Calculated properties

At the DFT (PBEsol) level, the (10-10) face of intermetallic Sr2CaAg6 (space group P6/mmm) (21.2 Å slab) shows a density of states within about 0.2 eV of the Fermi level of 0.348 states/eV per atom.
At the DFT-LDA level, BaWFeP2 (space group I-4m2) shows a density of states within about 0.2 eV of the Fermi level of 0.795 states/eV per atom, a spin polarisation near the Fermi level of -1.96 % and a largest spin moment on one atom of 1.710 μB.
According to DFT (PBEsol), the chromium zirconium sulfide Cr2ZrS4 (space group C2/m) has a density of states within about 0.2 eV of the Fermi level of 0.430 states/eV per atom, a spin polarisation near the Fermi level of 7.97 %, a shear modulus (Hill average) of 53.52 GPa, a Young's modulus (Hill average) of 134.4 GPa, a largest spin moment on one atom of 2.603 μB and a Poisson's ratio (Hill average) of 0.256.
At the HSE06 hybrid DFT level, the (100) face of AuAsTe (space group C2/m) (11.8 Å slab) shows a density of states within about 0.2 eV of the Fermi level of 0.380 states/eV per atom.
According to DFT-LDA, the (11-20) face of intermetallic ZrAuCu (space group P-6m2) (13.4 Å slab) has a density of states within about 0.2 eV of the Fermi level of 0.887 states/eV per atom.
At the HLE17 level, a film with its surfaces parallel to the (111) planes of intermetallic NbW (approx. thickness 7 Å, Mo instead of the outermost Nb) shows a density of states within about 0.2 eV of the Fermi level of 1.012 states/eV per atom.
According to r2SCAN meta-GGA, FePt4Ni4 (space group I4/mmm) has a density of states within about 0.2 eV of the Fermi level of 0.614 states/eV per atom, a spin polarisation near the Fermi level of -51.38 % and a largest spin moment on one atom of 3.364 μB.
At the HISS level, intermetallic Ti2TaMo6 (space group C2/m) shows a density of states within about 0.2 eV of the Fermi level of 0.655 states/eV per atom.
According to r2SCAN meta-GGA, the (10-10) face of intermetallic MnIr3Al2 (space group P-3m1) (3.7 Å slab) has a density of states within about 0.2 eV of the Fermi level of 0.787 states/eV per atom, a spin polarisation near the Fermi level of 13.14 % and a largest spin moment on one atom of 3.802 μB.
According to HSE12, intermetallic WAgCu (space group I4mm) has a density of states within about 0.2 eV of the Fermi level of 0.422 states/eV per atom and a mean Fermi velocity of 6.281 10⁵ m/s.
At the HSE06 hybrid DFT level, a film with its surfaces parallel to the (001) planes of intermetallic La2Au4Ag3 (~7 Å thick, indexed on the ordered crystal's axes, outermost Au replaced by Cu) shows a density of states within about 0.2 eV of the Fermi level of 0.545 states/eV per atom.
According to DFT (PBEsol), the (010) face of cobalt nickel telluride CoNi2Te2 (space group Ibam) (15.5 Å slab) has a density of states within about 0.2 eV of the Fermi level of 0.730 states/eV per atom.
At the DFT-LDA level, the (10-10) face of intermetallic NbAu2 (space group P6/mmm) (12.0 Å slab) shows a density of states within about 0.2 eV of the Fermi level of 0.880 states/eV per atom.
At the r2SCAN meta-GGA level, the (11-20) face of HfTaCN (space group R-3m) (4.8 Å slab) (remark: doubtful) shows a density of states within about 0.2 eV of the Fermi level of 0.495 states/eV per atom.
According to DFT (PBEsol), Pd5Ni4 (space group Immm) has a density of states within about 0.2 eV of the Fermi level of 1.587 states/eV per atom, a spin polarisation near the Fermi level of -75.88 % and a largest spin moment on one atom of 0.840 μB.
According to HSE06 hybrid DFT, a film with its surfaces parallel to the (110) planes of intermetallic Sc2RuIr (approx. thickness 9 Å, Ag instead of the outermost Ir) has a density of states within about 0.2 eV of the Fermi level of 0.456 states/eV per atom.
According to DFT (PBEsol), the (100) face of LaRuNAs (space group P4/nmm) (8.1 Å slab) has a density of states within about 0.2 eV of the Fermi level of 0.358 states/eV per atom.
According to r²SCAN+SOC, the lanthanum ruthenium telluride La5RuTe4 (space group I4/m) has a density of states within about 0.2 eV of the Fermi level of 0.769 states/eV per atom.
According to DFT (PBEsol), the (11-20) face of vanadium gold aluminum carbide V4AuAlC2 (space group P-6m2) (7.2 Å slab) has a density of states within about 0.2 eV of the Fermi level of 0.895 states/eV per atom.
According to DFT (PBEsol), the (001) face of vanadium niobium oxide VNbO4 (space group C2/m) (18.7 Å slab) has a density of states within about 0.2 eV of the Fermi level of 0.569 states/eV per atom, a spin polarisation near the Fermi level of 94.17 % and a largest spin moment on one atom of 1.435 μB.
According to r2SCAN meta-GGA, the (100) face of intermetallic SrMg2InSn (space group I4mm) (7.0 Å slab) has a density of states within about 0.2 eV of the Fermi level of 0.454 states/eV per atom.
According to WC, the (10-10) surface of Nb2CoAl3 (space group P63/mmc) (8.9 Å film) has a density of states within about 0.2 eV of the Fermi level of 0.613 states/eV per atom.
According to r2SCAN meta-GGA, the (110) face of intermetallic HfZrRuCo (space group F-43m) (6.7 Å slab) has a density of states within about 0.2 eV of the Fermi level of 0.686 states/eV per atom, a spin polarisation near the Fermi level of -5.02 % and a largest spin moment on one atom of 1.479 μB.
According to DFT-LDA, a film with its surfaces parallel to the (110) planes of intermetallic Co4Cu (~12 Å slab cut parallel to {210} of the cubic parent structure, with Pt occupying the outermost Co sites) has a density of states within about 0.2 eV of the Fermi level of 1.115 states/eV per atom, a spin polarisation near the Fermi level of -71.16 % and a largest spin moment on one atom of 1.779 μB.